Calculated properties

When Hg2PSb3Sn2 [No. 5] (temperature: 300) is calculated with Boltzmann equation in the hybrid HSE06, the mean relative phonon linewidth at 300 K (BTE, HSE06) is 2.23 % and the fractional contribution of the wave-like channel to κ_ph at T = 300 K (BTE, HSE06 force constants) is 3.30 %. We ran Boltzmann equation in the hybrid HSE06 on TlMoO2(PO4) [Fddd] and found that its mean relative phonon linewidth at 300 K (BTE, HSE06) is 9.40 %. When AuKSe [No. 63] (temperature: 300) is calculated with Boltzmann equation in the hybrid HSE06, the mean relative phonon linewidth at 300 K (BTE, HSE06) is 8.17 %. We ran Boltzmann equation in the hybrid HSE06 on Ni3SeO6 [R3] (temperature: 300, grain: 20) and found that its mean relative phonon linewidth at 300 K (BTE, HSE06) is 1.28 % and its fractional contribution of the wave-like channel to κ_ph at T = 300 K (BTE, HSE06 force constants) is 1.85 %. When Cd2AsI [I-42d] (temperature: 300) is calculated with Boltzmann equation in the hybrid HSE06, the mean relative phonon linewidth at 300 K (BTE, HSE06) is 10.80 %. When MgNi2F6 [P-31m] (temperature: 300) is calculated with Boltzmann equation in the hybrid HSE06, the mean relative phonon linewidth at 300 K (BTE, HSE06) is 1.37 % and the fractional contribution of the wave-like channel to κ_ph at T = 300 K (BTE, HSE06 force constants) is 4.25 %. We ran Boltzmann equation in the hybrid HSE06 on σ-Ni2P2O7 [P21/c] (temperature: 300) and found that its mean relative phonon linewidth at 300 K (BTE, HSE06) is 3.70 % and its fractional contribution of the wave-like channel to κ_ph at T = 300 K (BTE, HSE06 force constants) is 17.00 %. When CdIn4As4Se [R3m] (temperature: 300) is calculated with Boltzmann equation in the hybrid HSE06, the mean relative phonon linewidth at 300 K (BTE, HSE06) is 1.30 % and the fractional contribution of the wave-like channel to κ_ph at T = 300 K (BTE, HSE06 force constants) is 1.05 %. We ran Boltzmann equation in the hybrid HSE06 on GeRb2S3 [No. 12] and found that its mean relative phonon linewidth at 300 K (BTE, HSE06) is 8.36 %. When CrInO6Te [No. 150] (temperature: 300) is calculated with Boltzmann equation in the hybrid HSE06, the mean relative phonon linewidth at 300 K (BTE, HSE06) is 0.82 % and the fractional contribution of the wave-like channel to κ_ph at T = 300 K (BTE, HSE06 force constants) is 2.79 %. When IrNa4O4 [No. 87] (temperature: 300) is calculated with Boltzmann equation in the hybrid HSE06, the mean relative phonon linewidth at 300 K (BTE, HSE06) is 3.46 % and the fractional contribution of the wave-like channel to κ_ph at T = 300 K (BTE, HSE06 force constants) is 6.69 %. We ran Boltzmann equation in the hybrid HSE06 on O6Pb4Ti [No. 9] and found that its mean relative phonon linewidth at 300 K (BTE, HSE06) is 18.53 %. When O4TaV [No. 109] (temperature: 300) is calculated with Boltzmann equation in the hybrid HSE06, the mean relative phonon linewidth at 300 K (BTE, HSE06) is 1.64 % and the fractional contribution of the wave-like channel to κ_ph at T = 300 K (BTE, HSE06 force constants) is 4.12 %. When AuLa4Te3 [No. 221] (temperature: 300) is calculated with Boltzmann equation in the hybrid HSE06, the mean relative phonon linewidth at 300 K (BTE, HSE06) is 1.34 % and the fractional contribution of the wave-like channel to κ_ph at T = 300 K (BTE, HSE06 force constants) is 5.80 %. We ran Boltzmann equation in the hybrid HSE06+D3 on C5N4 [No. 217] (remark: relaxed again into space group R3c, with a volume 19% smaller than its try's) and found that its mean relative phonon linewidth at 300 K (BTE, HSE06) is 52.89 %. We ran Boltzmann equation in the hybrid HSE06 on GaSeY2 [No. 63] (temperature: 300, grain: 1) and found that its mean relative phonon linewidth at 300 K (BTE, HSE06) is 0.58 % and its fractional contribution of the wave-like channel to κ_ph at T = 300 K (BTE, HSE06 force constants) is 2.56 %. We ran Boltzmann equation in the hybrid HSE06 on crednerite CuMnO2 (temperature: 300) and found that its mean relative phonon linewidth at 300 K (BTE, HSE06) is 1.70 % and its fractional contribution of the wave-like channel to κ_ph at T = 300 K (BTE, HSE06 force constants) is 1.00 %. When antiperovskite ClLi3O (temperature: 300) is calculated with Boltzmann equation in the hybrid HSE06, the mean relative phonon linewidth at 300 K (BTE, HSE06) is 8.30 %. When MnTe2Zn [No. 115] (temperature: 300) is calculated with Boltzmann equation in the hybrid HSE06, the mean relative phonon linewidth at 300 K (BTE, HSE06) is 1.10 % and the fractional contribution of the wave-like channel to κ_ph at T = 300 K (BTE, HSE06 force constants) is 0.00 %. When MgO6Pb2U [No. 14] is calculated with Boltzmann equation in the hybrid HSE06, the mean relative phonon linewidth at 300 K (BTE, HSE06) is 8.96 %. We ran Boltzmann equation in the hybrid HSE06 on Al2Ca3O6 [No. 146] (temperature: 300) and found that its mean relative phonon linewidth at 300 K (BTE, HSE06) is 10.87 %. When ZrMoN2 [P63/mmc] (temperature: 300) is calculated with Boltzmann equation in the hybrid HSE06, the mean relative phonon linewidth at 300 K (BTE, HSE06) is 0.43 % and the fractional contribution of the wave-like channel to κ_ph at T = 300 K (BTE, HSE06 force constants) is 0.32 %. When Rb2CuTaTe4 [Fddd] is calculated with Boltzmann equation in the hybrid HSE06, the mean relative phonon linewidth at 300 K (BTE, HSE06) is 11.21 %. We ran Boltzmann equation in the hybrid HSE06 on HfPS [No. 71] (temperature: 300) and found that its mean relative phonon linewidth at 300 K (BTE, HSE06) is 0.64 % and its fractional contribution of the wave-like channel to κ_ph at T = 300 K (BTE, HSE06 force constants) is 0.64 %. We ran Boltzmann equation in the hybrid HSE06 on zircon-type GdO4V (temperature: 300) and found that its mean relative phonon linewidth at 300 K (BTE, HSE06) is 1.91 %. We ran Boltzmann equation in the hybrid HSE06 on Cs2F8Zn3 [No. 12] and found that its mean relative phonon linewidth at 300 K (BTE, HSE06) is 15.21 %. When Cu2O3Sr [No. 65] (temperature: 300) is calculated with Boltzmann equation in the hybrid HSE06, the mean relative phonon linewidth at 300 K (BTE, HSE06) is 2.50 % and the fractional contribution of the wave-like channel to κ_ph at T = 300 K (BTE, HSE06 force constants) is 4.55 %. When Ag2Pd6S [No. 225] (temperature: 300) is calculated with Boltzmann equation in the hybrid HSE06, the mean relative phonon linewidth at 300 K (BTE, HSE06) is 3.06 % and the fractional contribution of the wave-like channel to κ_ph at T = 300 K (BTE, HSE06 force constants) is 12.99 %. When Ge3Sb4O12 [I-43d] is calculated with Boltzmann equation in the hybrid HSE06, the mean relative phonon linewidth at 300 K (BTE, HSE06) is 2.22 %.